Calculated properties

Task: estimate the r²SCAN result for CuAg₂Au (#99).
Answer: N(EF) 0.27 per eV per atom

Q: What does r²SCAN give for ZrTiFe₂ (#123)?
A: The N(EF) is 0.81 per eV per atom.

Task: estimate the r²SCAN result for Ho3Cu4Sn4 (C2/m).
Answer: N(EF) 0.20 per eV per atom

Task: estimate the r²SCAN result for Ba₂Pt₃AgSi₄ (#115).
Answer: N(EF) 0.49 per eV per atom

Task: estimate the r²SCAN result for Zr₂ZnGa₂ (#43).
Answer: N(EF) 0.61 per eV per atom

Task: estimate the r²SCAN result for Y₄IrAg₃ (#123).
Answer: N(EF) 0.67 per eV per atom

Task: estimate the r2SCAN+rVV10 result for Ag₃SnTe₂ (#12).
Answer: N(EF) 0.066 per eV per atom

Task: estimate the r²SCAN result for Ba2Au15Sn2 (R-3m).
Answer: N(EF) 0.31 per eV per atom

Q: What does r²SCAN give for PdCu5Al2 (Pbam)?
A: The N(EF) is 0.33 per eV per atom.

Q: What does r2SCAN+U give for V₃(P₂O₇)₂ (#14)?
A: The N(EF) is 0.48 per eV per atom.

Q: What does r²SCAN give for Nb₂V₃Ir (#194)?
A: The N(EF) is 0.89 per eV per atom.

Task: estimate the r2SCAN+rVV10 result for SrAgTe2Se4 (I-42m).
Answer: N(EF) 0.28 per eV per atom

Q: What does r²SCAN give for Pt₇Ga₂Sn (#139)?
A: The N(EF) is 0.27 per eV per atom.

Task: estimate the r²SCAN result for In₂Ga₂Ge (#127).
Answer: N(EF) 0.37 per eV per atom

Q: What does r²SCAN give for Ti₂Cu₄GaAl (#123)?
A: The N(EF) is 0.39 per eV per atom.

Task: estimate the r²SCAN result for La6CoRu2 (P21/c).
Answer: N(EF) 0.79 per eV per atom

Q: What does r²SCAN give for Cd2OSe (Cmc21)?
A: The N(EF) is 0.007 per eV per atom.

Task: estimate the r²SCAN result for VCr₂Rh₉ (#123).
Answer: N(EF) 0.97 per eV per atom

Q: What does r²SCAN give for SrMgIr₂Ga₂ (#164)?
A: The N(EF) is 0.32 per eV per atom.

Q: What does r²SCAN give for Ca₄Cu₃Al (#25)?
A: The N(EF) is 0.62 per eV per atom.

Task: estimate the r²SCAN result for CaPdAgZn (#160).
Answer: N(EF) 0.36 per eV per atom

Task: estimate the r²SCAN result for La₆Ni₂Ru (#14).
Answer: N(EF) 0.96 per eV per atom

Task: estimate the r²SCAN result for ScZn₂Al (#63).
Answer: N(EF) 0.40 per eV per atom

Task: estimate the r²SCAN result for Cu3Cr4S8 (R3m).
Answer: N(EF) 0.35 per eV per atom